Calculated properties

trigonal Ge2SiSn (P3m1), under biaxial strain of +1% in the (0001) plane
functional: r²SCAN
strain energy E_s: 2.288 meV atom⁻¹
avg. in-plane stress (+ = tension): 1.539 GPa

cubic HfNiPtZn (F-43m)
functional: PET-OMat-S (machine-learned potential)
atomic volume: 15 A^3/atom

MoGaAs (P4/nmm)
functional: HSE12s
calculated energy gap: 0.0 eV

cubic AlHgScZn (F-43m)
functional: LDA
frequency of the lowest Γ-point optical mode (negative values denote imaginary frequencies): 110.1 cm^-1

hexagonal AlAsHNa (P63mc), uniaxial ε_[11-20] = +2%, ε_⊥ = 0
functional: PBEsol
frequency of the lowest Γ-point optical mode (negative values denote imaginary frequencies): 55.79 cm^-1
ε_∞ (isotropic average): 6.720
polarization-averaged long-wavelength refractive index: 2.592

rhombohedral AcCsTe2 (R-3m)
functional: PBEsol
ε_∞ (isotropic average): 5.851
polarization-averaged long-wavelength refractive index: 2.419
birefringence (n_e − n_o): -0.280

cubic TiV4W (F-43m), under biaxial strain of -2% in the (001) plane
functional: HSEsol
atomic volume: 14 A^3/atom

rhombohedral Co3GaSc2 (R-3m)
functional: r²SCAN
unit-cell edge length a: 5.005 Å
c lattice constant: 11.50 Å
calculated density: 6.720 g/cc
mean nearest-neighbour distance: 2.532 Å
shortest center-to-vertex distance in the Ga coordination polyhedron: 2.400 Å
longest Ga–X distance (X = first-shell neighbor): 2.400 Å